At the DFT (PBEsol) level, orthorhombic InGa3Al2N6 [Pmm2] shows an atomic volume of 11.7 Å^3/atom. At the DFT (PBEsol) level, Ca2MgY3Te3Se3 [Cm] shows an atomic volume of 25.8 Å^3/atom.